Calculated properties

crystal & system & method & remark & result \\
\hline
aqueous cleavage of the Si-As bond of Si(OH)3-AsH2 (a cluster model of arsenic-doped silicon) by HF & 3 extra explicit H2O, [etchant] = 1 M, associative pathway & ωB97M-V/C-PCM//B3LYP-D4 & this method missed its lab check; in ωB97M-V/SMD it lies below a neighboring minimum, so is no barrier from that side & free energy at 25 °C of the third activated complex (2 hydrogen transfers) with the separated reactants taken as zero 27.1 kJ mol⁻¹ \\
HF attack on GeH3-OH in water with cleavage of the Ge-O bond & 3 extra explicit H2O, [etchant] = 1 M, associative pathway & ωB97M-V/C-PCM//B3LYP-D4 & this method missed its lab check; no saddle was found, so a constrained structure stands in for it & free energy at 25 °C of the third activated complex (cleavage of the Ge-O bond) with the separated reactants taken as zero 14.4 kJ mol⁻¹ \\
Si-O cleavage by HF(aq) in SiH2(SiH3)-OH (cluster model of Si) & 3 extra explicit H2O, [etchant] = 1 M, associative pathway & r2SCAN-D4/SMD//B3LYP-D4 & this method missed its lab check; no saddle was found, so a constrained structure stands in for it & free energy at 25 °C of the third activated complex (cleavage of the Si-O bond) with the separated reactants taken as zero 18.9 kJ mol⁻¹ \\
aqueous cleavage of the Si-Si bond of SiH3-SiH3 (a cluster model of silicon) by water (helped by ethylenediamine) & 3 extra explicit H2O, [etchant] = 1 M, associative pathway & r2SCAN-D4/SMD//B3LYP-D4 & this method missed its lab check; in ωB97M-V/SMD it lies below a neighboring minimum, so is no barrier from that side & relative Gibbs energy of the third transition state (hydrogen transfer, 25 °C, separated reactants = 0) 39.2 kJ mol⁻¹ \\
the aqueous cleavage of the Si-N bond of SiH(OH)2-NHSiH3 (a cluster model of silicon nitride) by HF2⁻ & 3 further explicit waters, etchant at 1 mol/L, associative path & DLPNO-CCSD(T)/CBS//B3LYP-D4 plus ωB97M-V/SMD solvation & this method missed its lab check; in ωB97M-V/SMD it lies below a neighboring minimum, so is no barrier from that side & free energy at 25 °C of the third activated complex (cleavage of the Si-N bond) with the separated reactants taken as zero -16.3 kJ mol⁻¹ \\
aqueous-phase reaction of H2F3⁻ with Si(SiH3)2(OH)-SiH3 (Si cluster model) that breaks the Si-Si bond & 3 extra explicit H2O, [etchant] = 1 M, associative pathway & LC-ωPBE-D3(BJ)/SMD//B3LYP-D4 & this method missed its lab check; in ωB97M-V/SMD it lies below a neighboring minimum, so is no barrier from that side & ΔG of TS3 vs. separated reactants (Si-F bond forming, 5 H transfers, 25 °C) 87.0 kJ mol⁻¹ \\
the aqueous cleavage of the Si-O bond of SiH2(OSiH3)-OSiH3 (a cluster model of hydrogen silsesquioxane) by H3PO4 & 3 further explicit waters, etchant at 1 mol/L, associative path & LC-ωPBE-D3(BJ)/SMD//B3LYP-D4 & this method missed its lab check; in ωB97M-V/SMD it lies below a neighboring minimum, so is no barrier from that side & free energy at 25 °C of the third activated complex (cleavage of the Si-O bond) with the separated reactants taken as zero 53.6 kJ mol⁻¹ \\
wet-etch step in which aqueous OH⁻ breaks the Si-H bond of SiGe (modeled as the cluster SiH2(GeH3)-H) & 3 extra explicit H2O, [etchant] = 1 M, associative pathway & ωB97M-V/C-PCM//B3LYP-D4 & this method missed its lab check; in ωB97M-V/SMD it lies below a neighboring minimum, so is no barrier from that side & relative Gibbs energy of the third transition state (hydrogen transfer, 25 °C, separated reactants = 0) 54.7 kJ mol⁻¹ \\
the aqueous cleavage of the Si-N bond of Si(NH2)3-N(SiH3)2 (a cluster model of silicon nitride) by water (helped by H3PO4) & 3 further explicit waters, etchant at 1 mol/L, associative path & ωB97M-V/C-PCM//B3LYP-D4 & this method missed its lab check; in ωB97M-V/SMD it lies below a neighboring minimum, so is no barrier from that side & relative Gibbs energy of the third transition state (hydrogen transfer, 25 °C, separated reactants = 0) -31.3 kJ mol⁻¹ \\
the aqueous cleavage of the Si-Ge bond of Si(GeH3)F2-GeH3 (a cluster model of SiGe) by HF & 3 further explicit waters, etchant at 1 mol/L, associative path & PBE0-D3(BJ)/SMD//B3LYP-D4 & this method missed its lab check; in ωB97M-V/SMD it lies below a neighboring minimum, so is no barrier from that side & free energy at 25 °C of the third activated complex (2 hydrogen transfers) with the separated reactants taken as zero 59.2 kJ mol⁻¹ \\
breaking of the Hf-O bond by HCl(aq) in hafnium silicate modeled as the cluster Hf(OH)3-OSi(OH)3 & 3 extra explicit H2O, [preassociated etchant] = 1 M, via initial coordination of the entering group to the metal & LC-ωPBE-D3(BJ)/SMD//B3LYP-D4 & this method missed its lab check; no saddle was found, so a constrained structure stands in for it; includes the metal's uptake of water; the metal may hold too few waters; forms with a further bridge, which can be much lower, were left out & free energy at 25 °C of the third activated complex (cleavage of the Hf-O bond) with the separated reactants taken as zero -13.3 kJ mol⁻¹ \\
the aqueous cleavage of the Si-N bond of Si(NH2)3-NHSiF3 (a cluster model of silicon nitride) by HF2⁻ & 3 further explicit waters, etchant at 1 mol/L, associative path & ωB97M-V/SMD//B3LYP-D4 & this method missed its lab check; in ωB97M-V/SMD it lies below a neighboring minimum, so is no barrier from that side & Gibbs energy ΔG at 25 °C of transition state 3 (silicon–nitrogen bond cleavage accompanied by hydrogen transfer) referenced to infinitely separated reactants 41.2 kJ mol⁻¹ \\
Ge–O bond breaking by HCl(aq) in the oxide of SiGe modeled as a GeF3-OSiH3 cluster & explicit solvation by 3 extra waters, 1 molar etchant in preassociated form, associative channel & ωB97M-V/C-PCM//B3LYP-D4 & this method missed its lab check; in ωB97M-V/SMD it lies below a neighboring minimum, so is no barrier from that side & relative Gibbs energy of the third transition state (hydrogen transfer, 25 °C, separated reactants = 0) -38.5 kJ mol⁻¹; TS4 Gibbs energy ΔG referenced to the separate reactants at 25 °C (transfer of hydrogen) -17.2 kJ mol⁻¹ \\
the aqueous cleavage of the Si-O bond of Si(OSiH3)F2-OSiH3 (a cluster model of SiO2) by H2F3⁻ & 3 further explicit waters, etchant at 1 mol/L, associative path & r2SCAN-D4/SMD//B3LYP-D4 & this method missed its lab check; in ωB97M-V/SMD it lies below a neighboring minimum, so is no barrier from that side & relative Gibbs energy of the third transition state (hydrogen transfer, 25 °C, separated reactants = 0) -13.1 kJ mol⁻¹ \\
Si–N bond cleavage in Si(NH2)2F-N(SiH3)2 (silicon nitride cluster model) via acid hydrolysis with aqueous H3O⁺ & 3 extra explicit H2O, [etchant] = 1 M, associative pathway & ωB97M-V/C-PCM//B3LYP-D4 & this method missed its lab check; in ωB97M-V/SMD it lies below a neighboring minimum, so is no barrier from that side & free energy at 25 °C of the third activated complex (2 hydrogen transfers) with the separated reactants taken as zero 5.6 kJ mol⁻¹ \\
the aqueous cleavage of the Si-Si bond of SiH(GeH3)2-SiH3 (a cluster model of SiGe) by OH⁻ & 3 further explicit waters, etchant at 1 mol/L, associative path & ωB97M-V/C-PCM//B3LYP-D4 & this method missed its lab check; in ωB97M-V/SMD it lies below a neighboring minimum, so is no barrier from that side & relative Gibbs energy of the third transition state (hydrogen transfer, 25 °C, separated reactants = 0) 35.0 kJ mol⁻¹ \\
aqueous cleavage of the Si-O bond of Si(OH)2(O⁻)-OSiH3 (a cluster model of SiO2 in an alkali) by HF with H3O⁺ & explicit solvation by 3 extra waters, 1 molar etchant in preassociated form, associative channel & ωB97M-V/C-PCM//B3LYP-D4 & this method missed its lab check; in ωB97M-V/SMD it lies below a neighboring minimum, so is no barrier from that side & free energy at 25 °C of the third activated complex (cleavage of the Si-O bond) with the separated reactants taken as zero -96.3 kJ mol⁻¹ \\
aqueous-phase reaction of OH⁻ with SiH2F-SiH3 (Si cluster model) that breaks the Si-Si bond & 3 extra explicit H2O, [etchant] = 1 M, associative pathway & ωB97M-V/C-PCM//B3LYP-D4 & this method missed its lab check; in ωB97M-V/SMD it lies below a neighboring minimum, so is no barrier from that side & relative Gibbs energy of the third transition state (hydrogen transfer, 25 °C, separated reactants = 0) -17.9 kJ mol⁻¹ \\
HF2⁻-induced splitting of Si(OH)F2-OSiH3 (SiO2 model cluster) at its Si–O bond under aqueous conditions & 6 extra explicit H2O, [etchant] = 1 M, associative pathway & ωB97M-V/SMD//B3LYP-D4 & this method missed its lab check; in ωB97M-V/SMD it lies below a neighboring minimum, so is no barrier from that side & relative Gibbs energy of the third transition state (hydrogen transfer, 25 °C, separated reactants = 0) -7.1 kJ mol⁻¹ \\
aqueous Y(OH)2(H2O)-OY(OH)2(H2O) + HF + H3O⁺ reaction (Y–O cleavage, Y2O3 cluster model) & 3 extra explicit H2O, [preassociated etchant] = 1 M, via initial coordination of the entering group to the metal & ωB97M-V/C-PCM//B3LYP-D4 & this method missed its lab check; in ωB97M-V/SMD it lies below a neighboring minimum, so is no barrier from that side; includes the metal's uptake of water; the metal may hold too few waters; forms with a further bridge, which can be much lower, were left out & free energy at 25 °C of the third activated complex (cleavage of the Y-O bond) with the separated reactants taken as zero -184.3 kJ mol⁻¹ \\
ethylenediamine-assisted hydrolysis of the Si–N bond in the silicon nitride cluster model Si(NHSiH3)3-NH2 in aqueous solution & 3 extra explicit H2O, [etchant] = 1 M, associative pathway & ωB97M-V/SMD//B3LYP-D4 & this method missed its lab check; in ωB97M-V/SMD it lies below a neighboring minimum, so is no barrier from that side & free energy at 25 °C of the third activated complex (cleavage of the Si-N bond) with the separated reactants taken as zero 12.8 kJ mol⁻¹ \\
H2F3⁻-induced splitting of SiF3-OSiH3 (SiO2 model cluster) at its Si–O bond under aqueous conditions & 3 extra explicit H2O, [etchant] = 1 M, associative pathway & ωB97M-V/SMD//B3LYP-D4 & this method missed its lab check; in ωB97M-V/SMD it lies below a neighboring minimum, so is no barrier from that side & relative Gibbs energy of the third transition state (hydrogen transfer, 25 °C, separated reactants = 0) -41.3 kJ mol⁻¹ \\
Si–N bond cleavage by aqueous OH⁻ in the silicon nitride cluster model Si(OH)3-NH2 & 4 extra explicit H2O, [etchant] = 1 M, associative pathway & r2SCAN-D4/SMD//B3LYP-D4 & this method missed its lab check; in ωB97M-V/SMD it lies below a neighboring minimum, so is no barrier from that side & relative Gibbs energy of the third transition state (hydrogen transfer, 25 °C, separated reactants = 0) -10.2 kJ mol⁻¹ \\
hydrolytic Si–O cleavage facilitated by aqueous H2PO4⁻ in a Si(OSiH3)2F-OSiH3 cluster representing SiO2 & 3 extra explicit H2O, [etchant] = 1 M, associative pathway & PBE0-D3(BJ)/SMD//B3LYP-D4 & this method missed its lab check; in ωB97M-V/SMD it lies below a neighboring minimum, so is no barrier from that side & relative Gibbs energy of the third transition state (hydrogen transfer, 25 °C, separated reactants = 0) 39.1 kJ mol⁻¹ \\
the aqueous cleavage of the Si-N bond of Si(NHSiH3)(OH)2-NHSiH3 (a cluster model of silicon nitride) by water & 3 further explicit waters, in pure water, associative path & ωB97M-V/C-PCM//B3LYP-D4 & this method missed its lab check; in ωB97M-V/SMD it lies below a neighboring minimum, so is no barrier from that side & free energy at 25 °C of the third activated complex (cleavage of the Si-N bond) with the separated reactants taken as zero 30.3 kJ mol⁻¹ \\
aqueous-phase reaction of HF2⁻ with SiH2(SiH3)-SiH3 (Si cluster model) that breaks the Si-Si bond & 3 extra explicit H2O, [etchant] = 1 M, associative pathway & PBE0-D3(BJ)/SMD//B3LYP-D4 & this method missed its lab check; in ωB97M-V/SMD it lies below a neighboring minimum, so is no barrier from that side & ΔG(25 °C) for separated reactants → TS3 (H transfer accompanying Si–F formation) 111.5 kJ mol⁻¹ \\
aqueous cleavage of the B-N bond of B(OH)2-NHB(NH2)2 (a cluster model of boron nitride) by acid hydrolysis with H3O⁺ & 3 extra explicit H2O, [etchant] = 1 M, associative pathway & r2SCAN-D4/SMD//B3LYP-D4 & this method missed its lab check; in ωB97M-V/SMD it lies below a neighboring minimum, so is no barrier from that side & free energy at 25 °C of the third activated complex (cleavage of the B-N bond) with the separated reactants taken as zero 8.4 kJ mol⁻¹ \\
hydrolytic cleavage of the silicon–oxygen bond of the SiO2 model compound Si(OSiH3)2Cl-OSiH3 facilitated by aqueous H3PO4 & 3 extra explicit H2O, [etchant] = 1 M, associative pathway & ωB97M-V/C-PCM//B3LYP-D4 & this method missed its lab check; in ωB97M-V/SMD it lies below a neighboring minimum, so is no barrier from that side & free energy at 25 °C of the third activated complex (2 hydrogen transfers) with the separated reactants taken as zero 60.9 kJ mol⁻¹; ΔG(TS4) vs. separated reactants (Si–O cleavage, 25 °C) 57.1 kJ mol⁻¹ \\
the aqueous oxidation of the Ge-Si bond of Ge(OH)2F-SiH3 (a cluster model of SiGe) by H2O2 & 3 further explicit waters, etchant at 1 mol/L, multistep oxidation & ωB97M-V/SMD//B3LYP-D4 & this method missed its lab check; in ωB97M-V/SMD it lies below a neighboring minimum, so is no barrier from that side & relative Gibbs energy of the third transition state (hydrogen transfer, 25 °C, separated reactants = 0) -27.9 kJ mol⁻¹ \\
the aqueous cleavage of the Si-Si bond of Si(GeH3)(SiH3)(OH)-SiH3 (a cluster model of SiGe) by F⁻ & 3 further explicit waters, etchant at 1 mol/L, associative path & r2SCAN-D4/SMD//B3LYP-D4 & this method missed its lab check; in ωB97M-V/SMD it lies below a neighboring minimum, so is no barrier from that side & relative Gibbs energy of the third transition state (hydrogen transfer, 25 °C, separated reactants = 0) 42.8 kJ mol⁻¹ \\
the aqueous cleavage of the Ga-P bond of Ga(OH)2(H2O)-PH2 (a cluster model of GaP) by HF & 3 further explicit waters, etchant at 1 mol/L, a path on which the metal first binds the new group & r2SCAN-D4/SMD//B3LYP-D4 & this method missed its lab check; in ωB97M-V/SMD it lies below a neighboring minimum, so is no barrier from that side; includes the metal's uptake of water; the metal may hold too few waters & free energy at 25 °C of the third activated complex (cleavage of the Ga-P bond) with the separated reactants taken as zero -20.9 kJ mol⁻¹ \\
cleavage of the Si–O bond by H2SO4 in water for the SiF3-OSi(OH)3 cluster model of SiO2 & explicit solvation by 3 extra waters, 1 molar etchant in preassociated form, associative channel & ωB97M-V/C-PCM//B3LYP-D4 & this method missed its lab check; in ωB97M-V/SMD it lies below a neighboring minimum, so is no barrier from that side & relative Gibbs energy of the third transition state (hydrogen transfer, 25 °C, separated reactants = 0) 51.5 kJ mol⁻¹ \\